First-principles data

At the PBEsol level, Cd2MgHg2ZnS6 (Cm, monoclinic) shows a volume of 23.5 Å3/atom. At the rSCAN level, Cu2Al2SSe3 (C2, monoclinic) shows a theoretical lowest direct band-gap energy E_dir of 1.669 eV. According to rVV10, HfTiSe4 (C2/m, monoclinic) has a near-Fermi-level density of states (DOS, window half-width ≈ 0.4 eV) of 0.307 states/eV per atom and a frequency of the highest optical mode at Γ in the computed cell of 269.0 1/cm. At the LDA level, ZrCuPdAu (Pmmm, orthorhombic) shows a near-Fermi-level density of states (DOS, window half-width ≈ 0.2 eV) of 1.088 states/eV per atom and a Fermi-surface average of vF of 2.721 10⁵ m/s.